Computed values

Compound & Symmetry & Functional & Remark & Result \\
\hline
tetragonal Sc$_{5}$Al$_{2}$Sn & I4/mcm & r²SCAN & metallic, and in good metals electrons carry most of the heat & ratio of bulk modulus to shear modulus 1.57; longitudinal speed of sound 5.97 km/s; transverse elastic wave velocity v$_{t}$ 3.50 km/s; mean sound speed 3.88 km/s; T$_{D}$ 413 K; κ$_{ph}$,min 0.92 W/mK \\
MgTiCuIn & P4mm & r²SCAN & - & magnetisation μ$_{0M}$ 0.16 T; P(E$_{F}$) 6 % \\
orthorhombic MoN$_{2}$F$_{5}$ & Immm & r2SCAN+U+rVV10 & - & m$_{e}$* 4.90 m_0 \\
monoclinic (NH$_{4}$)$_{2}$Be$_{2}$NiF$_{8}$·6H$_{2}$O & P2$_{1}$/c & r2SCAN+U+rVV10 & - & energy above the convex hull 0.0 meV per atom; D$_{calc}$ 1.92 g/cc \\
monoclinic MnNbO$_{4}$ & Pm & r2SCAN+U & - & magnetization M 0.00 μB/atom \\
Er6MnBi2 & P-62m & r2SCAN+rVV10 & - & nearest-neighbour Er–Mn distance 2.88 angstrom; nearest-neighbour Er–Bi distance 3.17 angstrom \\
orthorhombic CaRu$_{2}$C$_{2}$ & Fddd & r²SCAN & - & formation energy -0.13 eV per atom \\
tetragonal V$_{2}$CuAu & P4mm & r²SCAN & - & formation energy -0.02 eV per atom \\